Computed values

Calculations on V₃Ni in Pm3̄n with DFT-PBEsol yield a ΔEf of -0.17 eV/atom.

Calculations on a sheet of WReS₄ with DFT-PBE yield a ΔEf of -0.64 eV/atom.

Calculations on HfNb2N3 in I4/mmm with MACE-MPA-0 (machine-learned potential) yield a ΔEf of -1.29 eV/atom.

With DFT (r2SCAN), we obtain for Zr₂Ga₃Al₃ in I4̄m2 (remark: doubtful: it includes the strain energy of another functional's geometry) a ΔEf of -0.53 eV/atom.

With DFT-PBEsol, we obtain for Li₈GeO₆ in R3̄ a ΔEf of -1.95 eV/atom.

Calculations on SrNi₃In₃ in Pmmn with DFT-PBE yield a ΔEf of -0.19 eV/atom.

With rSCAN, we obtain for Al₂In₂BiAs₂Sb in Pmm2 (remark: doubtful: it includes the strain energy of another functional's geometry) a ΔEf of -0.27 eV/atom.

With DFT-PBEsol, we obtain for vacancy-ordered double perovskite Rb2SnBr6 in Fm-3m a ΔEf of -1.38 eV/atom.